First-principles data

NaCl-type PuBi / DFT (LDA) (remark: not the ground state) / mean atomic volume: 30.3 Å3/atom